isolated system of one neutral technetium atom and one neutral rhenium atom, pair potential normalized to the Coulomb repulsion of the bare nuclei, lowest electronic state obtained / scalar-relativistic r2SCAN (remark: not checked against measurements) / screening function (0.35 Å apart): 0.0809 / screening function (0.4 Å apart): 0.0633 / screening function (0.45 Å apart): 0.0496 / screening function (0.5 Å apart): 0.0388 / screening function (0.6 Å apart): 0.0249 / screening function (0.7 Å apart): 0.0166